Calculated properties

Compound & Symmetry & System & Functional & Remark & Result \\
\hline
gallium antimonide & - & As$_\text{Ga}$ & HSE06 & an unsure finite-size correction; a charge may not be stable; spin-orbit coupling matters here, and is left out & (+2/+1) charge transition level above the VBM 0.10 eV; (+2/+1) charge transition level below the CBM 0.78 eV \\
bare RuAl(110) & - & C atom (in C14H17Ru; bonded to H and 2 C, and to Ru of the surface) of reacted Ru(EtCp)2 (split into C14H17Ru (on Al and Ru) and H (on Ru)), coverage 1.00 per nm² & PBEsol ΔSCF on r2SCAN+rVV10 geometries & not checked against measurements; other products may be lower & C 1s XPS chemical shift vs. C bonded to H, 2 C and Ru in the free Ru(EtCp)2 molecule (non-hydrogen neighbours at 1.43, 1.43 and 2.18 Å), after addition of the work function of the adsorbate-free surface -1.24 eV \\
nickel monoaluminide & Pm$\bar{3}$m & H$_\text{i}$, under 1 bar of H2, if no compound forms & r2SCAN+rVV10 on rescaled r2SCAN geometries & not checked against measurements & log10 of the hydrogen solubility (atoms per host atom) at 100 °C -13.0; log10 of the hydrogen solubility (atoms per host atom) at 400 °C -8.6; log10 of the hydrogen solubility (atoms per host atom) at 800 °C -6.6 \\
a free-standing (001) film of 6 cation layers cut from polar orthorhombic (Pca21) ZrO2 & - & polar axis c, 1×2 cell, with 1 × (OH⁻ added on the positive face and H⁺ added on the negative face) per 53 Å² cell & r2SCAN+rVV10 & not checked against measurements; sensitive to the arrangement of H; the k-mesh can miss a band edge & electron affinity (EA) based on the bulk conduction band edge, on the face with positive polarisation charge 3.84 eV; depth of the bulk conduction band minimum below the vacuum level of the negative polar face 2.63 eV \\
gas-phase ion-pair formation e⁻ + PhSH → Ph⁺ + SH⁻ + e⁻ & - & parent molecule: benzenethiol & ωB97M-V//ωB97X-D3(BJ) & not checked against measurements & E$_{th}$ (thermochemical, 0 K) 9.56 eV \\
amorphous SiO$_{2}$ with 4.1×10¹⁴ OH/cm² & - & (benzene)(1,3-cyclohexadiene)ruthenium adsorbed on a full inhibitor layer of (dimethylamino)trimethylsilane (bound by SiMe3(NMe2) + H* → SiC3H9* + C2H7N; 2.8 per nm²), less one molecule per cell,, 1.45 nm² cell & transition-state theory on rev-vdW-DF2//r2SCAN+rVV10 & not checked against measurements; one patch of a glass that a learned potential made; the slab has a lower form; with estimated vibrations & log10 k$_{des}$ (k$_{des}$ in s⁻¹) for desorption of the intact molecule at 150 °C 12.2 \\
4H-silicon carbide & P6$_{3}$mc & F$_\text{i}$ migration, path: the lowest for long-range travel within one plane, charge -1 & r2SCAN & a rival form or path lies close; not checked against measurements & activation volume for migration (positive when the barrier increases with pressure) 4.9 Å3; ∂E$_{m}$/∂ε$_{biax}$ in the (001) plane, tensile strain positive 91 meV/%; smallest signed change in migration barrier per unit tensile strain over all orientations, uniaxial stress along [100] 32 meV/%; maximum strain derivative of the migration barrier over orientations, uniaxial stress along [100] (tensile strain positive) 45 meV/% \\
gaseous GaH2Me & - & name: dihydrido(methyl)gallium & ωB97M-V//ωB97X-D3(BJ) & - & C 2p character of the orbital vacated on vertical ionization 53 %; H 1s character of the orbital vacated on vertical ionization 24 %; Ga 4p character of the orbital vacated on vertical ionization 16 %; root-mean-square radius of the orbital emptied on vertical ionisation 1.7 Å \\
gas-phase reaction Zn(N(CH3)2)(C2H5) → ZnH(N(CH3)2) + C2H4 & - & - & rev-vdW-DF2//PBE0-D3(BJ) & the same calculation in ωB97M-V missed its lab check on main-group barriers & enthalpy of activation at 298 K for a single step 187.5 kJ mol⁻¹ \\
reaction Al(CH3CH(CH2)CH3)(EtCp)* → Al(EtCp)* + CH3CH(CH2)CH3* on Al/Ir-terminated IrAl(110) & - & - & optB88-vdW//rev-vdW-DF2 & the same calculation in rev-vdW-DF2 missed its lab check; a much lower path may exist & E$_{TS}$ − E$_{IS}$, with the adsorbed reactant as initial state 1.46 eV \\
Si₂N dangling-bond center near the Si(001)–Si$_{2}$N$_{2}$O interface after H addition & - & 0.4 Å into the amorphous Si2N2O from interface 1 & HSE06 & one site in one model; a lower structure may be missing; not checked against measurements & H binding energy at fixed charge state q = +1 (free-atom reference, positive = bound) 1.91 eV; dissociation energy to release a free H atom with the Fermi level at the VBM of Si (positive if bound) 2.44 eV; E$_{bind}$ (isolated H atom reference, E$_{F}$ = E$_{V}$ + E$_{g}$/2 of Si, > 0 if bound) 3.01 eV \\
ordered Hf$_{0.5}$Zr$_{0.5}$O$_{2}$ & Pc & V$_\text{Hf}$–H$_\text{i}$ complex, polar orthorhombic phase, Hf and Zr in alternate (001) planes, charge -1 & r2SCAN & such values missed their lab check, which had only other elements; the frozen core may make Hf's shifts 10 to 20% too large & initial-state Hf 4f BE shift vs. pristine bulk (one atom, 3.7 Å from defect center) -0.43 eV; initial-state Hf 4f BE shift vs. pristine bulk (one atom, 3.8 Å from defect center) -0.03 eV \\
Ge-O bond breaking by H$_{3}$PO$_{4}$(aq) in GeO$_{2}$ modeled as a Ge(OH)$_{3}$-OGe(OH)$_{3}$ cluster & - & 3 further explicit waters, etchant at 1 mol/L, associative path & ωB97M-V/C-PCM//B3LYP-D4 & this method missed its lab check & Gibbs free energy of activation ΔG‡ at 25 °C for the greatest climb from the reactants or any previously reached minimum 40.3 kJ mol⁻¹; log10 of the Eyring rate constant per bond (s⁻¹) at 25 °C and 1 M etchant 5.7 \\
gaseous TaS2 & - & name: tantalum disulfide & ωB97M-V without VV10//ωB97X-D3(BJ) & not checked against measurements & isotropic static electronic polarizability 15.1 Å3 \\
amorphous InGaZnO$_{4}$ with a low mass density of 5.53 g cm⁻³ & - & O atom (neighbours Ga at 1.84 Å (which has 4 O), Ga at 1.88 Å (4 O), Zn at 1.99 Å (4 O); 2.56 Å from the defect) at an O vacancy holding one H (charge +1; as H on metal; the missing O was bonded to 1 In, 1 Ga and 1 Zn; nearest metals Zn at 1.9 Å, In at 2.1 Å, Ga at 2.7 Å, Zn at 3.4 Å and Zn at 3.4 Å) & r2SCAN & such values missed their lab check; a learned potential made the glass; includes a lasting rearrangement of the glass & C_Q(¹⁷O) 5.31 MHz; η (EFG) 0.10 \\
gaseous WF2Cl⁺ & - & cation of: chlorodifluorotungsten & ωB97M-V//ωB97X-D3(BJ) & a ground state's spin is unsure & spin multiplicity of the ground state 3 \\
β-Si3N4(0001) with 6.0 F and 6.0 NH per nm² & - & O atom (in C4H10AlO; bonded to C and Al) of reacted AlMe2(OiPr) (split into C4H10AlFO (with F from the slab, on F) and CH3 (on Si)), coverage 0.67 per nm² & HSE06 ΔSCF on r2SCAN+rVV10 geometries & not checked against measurements; other products may be lower & O 1s CLS vs. the central O of C–O–Al in gaseous Me2AlOiPr -0.73 eV \\
uncovered monoclinic HfO$_{2}$ (001) & - & etch step *HfCl + HCl(g) → *HfCl-Cl + H (on 1 O) (HCl splitting its H-Cl bond; once the site has reacted with 1 HCl), 1.06 nm² cell & r2SCAN+rVV10 & not checked against measurements; the surface is metastable, as it has a lower form & barrier height measured from the adsorbed state 0.05 eV; TS energy relative to separated reactants -0.25 eV; reverse reaction barrier 0.87 eV; overall activation energy, taken as the largest climb from any state to a later one 0.05 eV \\
the gas-phase dissociation Rh(CO)(PF3) → Rh(PF3) + CO & - & - & B2GP-PLYP-D3(BJ)//ωB97X-D3(BJ) & not checked against measurements & D_0 1.59 eV \\
Si-terminated (111) surface of fluorite CoSi$_{2}$ after random deposition of 4.1 Cl atoms/nm² and annealing & - & mean of 2 samples, cut with its top layer 0.77 Å above the next (Co) layer, 147 Å² surface cell & PBEsol + Boltzmann transport & the same calculation in r2SCAN missed its lab check on pure metals & fraction of drift momentum lost in surface scattering, 1 - p (0 if specular) 0.844; resistivity increase due to surface scattering times film thickness, per surface, for thick films 15.68 μΩ cm nm \\
decomposition of surface-bound CCO to surface-bound C2 and O on Mo(110) already carrying 10.7 O adatoms per nm² & - & 1.12 nm² cell & rev-vdW-DF2 & the layer has a lower arrangement that the search missed; the barrier may be too high, as the path starts above the reactants' lowest state; the layer rearranges into a higher form than its reference, and a lower one may exist & d$_{TS}$(C-O), breaking bond 1.60 Å; magnitude of the imaginary vibrational wavenumber at the saddle point, slab kept rigid 470 cm-1; net QTAIM charge on the adsorbate in the transition state -1.70 e; zero-point energy correction to the forward activation energy -0.07 eV \\
amorphous In-Ga-Zn oxide (In:Ga:Zn = 2:1:1) & - & In atom (bonded to 5 O; to 6 O without the defect; 3.28 Å from the defect) at interstitial H (charge -1; as H on metal; nearest metals Ga at 1.5 Å, In at 2.3 Å, In at 2.9 Å, In at 3.1 Å and In at 3.3 Å) & r2SCAN & such values missed their lab check, which had only other elements; a learned potential made the glass; usually not the lowest form at this charge; includes a lasting rearrangement of the glass & ¹¹⁵In C_Q -197 MHz; η (EFG) 0.80 \\
amorphous TiO$_{2}$ with 4.1×10¹⁴ OH/cm² & - & tetrakis(dimethylamido)hafnium adsorbed on a full inhibitor layer of acetylacetone (enol) (bound by Hacac + OH* → C5H7O2* + H2O; 2.0 per nm²), less one molecule per cell,, 1.46 nm² cell & r2SCAN+rVV10 & not checked against measurements; one patch of a glass that a learned potential made & molecular adsorption energy, E(surface + molecule) − E(surface) − E(molecule) -1.77 eV \\
bare tungsten(110) & - & MoCl5 adsorbed on a full inhibitor layer of (dimethylamino)dimethyl(octyl)silane (bound by SiMe2(nOct)(NMe2) → SiC11H26N* + CH3*; 1.3 per nm²), less one molecule per cell,, 1.48 nm² cell & r2SCAN+rVV10 & not checked against measurements; the inhibitors move aside, over an unknown barrier & molecular adsorption energy, E(surface + molecule) − E(surface) − E(molecule) -6.85 eV \\
F out-diffusion at the Al/Sc-terminated Al$_{3}$Sc(111) surface & - & 1.1 F atoms/nm², from its most stable site 2.15 to 4.3 Å deep to that up to 2.15 Å deep & r2SCAN+rVV10 on rescaled rev-vdW-DF2 geometries & not checked against measurements & overall activation energy (no ZPE) 0.11 eV \\
the gas-phase ion-pair formation e⁻ + CoCl2(OH2) → CoCl2⁻ + H2O⁺ + e⁻ & - & - & CCSD(T)//ωB97X-D3(BJ) & not checked against measurements & E$_{th}$ (thermochemical, 0 K) 10.78 eV \\
non-crystalline In–Ga–Zn oxide with [In]:[Ga]:[Zn] = 3:1:2 & - & O atom (neighbours Zn at 2.00 Å (which has 4 O), Zn at 2.00 Å (4 O), Ga at 2.09 Å (5 O), In at 2.16 Å (6 O)), defect-free, quenched sample 1, 1 eV broadening, energy scale calibrated to ZnO's measured peak & r2SCAN with a full core hole & not checked against measurements; a learned potential made the glass & O K-edge XAS peak cross-section (1st of 4 peaks) 0.86 Mb; absolute height of the 2nd of 4 peaks in the oxygen K-edge absorption spectrum 0.77 Mb; O K-edge XAS peak height (absolute cross section, 3rd of 4 peaks) 0.80 Mb; maximum cross-section of the 4th of 4 peaks in the O K-edge absorption spectrum 0.63 Mb \\
gas-phase reaction Ti(N(CH3)2)4 + cyclo[CH2SiH2CH2SiH2] → Ti(CH2SiH2CH2SiH2N(CH3)2)(N(CH3)2)3 & - & second reactant: a molecular model of a carbosilane ring of two Si; surface modeled: a low-k organosilicate & PBE0-D3(BJ)//ωB97X-D3(BJ) & not checked against measurements & Δ$_{r}$H(298 K) -61.2 kJ mol⁻¹ \\
(2×1)-reconstructed Si(100) surface with one Si–OH and one Si–H per dimer, all Si–OH on the same side of the row & - & B atom (bonded to 3 Cl, and to O of the surface) of intact adsorbed BCl3, coverage 0.85 per nm² & PBEsol ΔSCF on r2SCAN+rVV10 geometries & not checked against measurements; at best metastable, as a reacted form is lower & B 1s CLS relative to B coordinated to 3 Cl in an isolated BCl$_{3}$ molecule -2.37 eV \\
amorphous In-Ga oxide (In:Ga = 1:2) & - & Ga atom (bonded to 4 O; to 5 O without the defect; 3.95 Å from the defect) at an O vacancy holding one H (charge -1; as H on metal; the missing O was bonded to 2 In and 2 Ga; nearest metals Ga at 1.9 Å, Ga at 2.4 Å, In at 2.5 Å, In at 2.6 Å and In at 2.7 Å) & HSE06 on r2SCAN geometries & such values missed their lab check; a learned potential made the glass; metals trap two of the electrons, and in HSE06 such forms are almost never as stable as charge +1 & NQCC C_Q for Ga-71 -26.8 MHz \\
antiferrodistortive STO & - & Cu$_\text{Ti}$, charge -1, spin 1, about C1 symmetry, nucleus: Cu with 6 O at 1.97 to 2.00 Å, part of the defect and with the most spin & HSE06 & transition-metal guests' couplings missed their lab check; much of the isotropic part may be the PAW potential's error; some of the distortion may be the host's own; the orbital term is left out, and may be large & copper-63 isotropic hyperfine parameter -281 MHz \\
anatase TiO2 with 2 Nd for Ti and 1 O vacancy in 8 formula units & - & lowest arrangement found, stress-free, space group P1, the ideal anatase cell's axes a ≤ b & LDA & not checked against measurements; the anatase cell is probably only metastable; the anatase cell is partly reconstructed; an anion lies between two sites, so this means little; includes local shifts around the defects & average polar shift of Ti in the a direction 0.002 Å; avg. Ti polar shift ∥ b 0.027 Å; average Ti polar off-centering along c 0.010 Å; ionic polarization P$_{ion}$ (nominal charges) 1.4 μC/cm² \\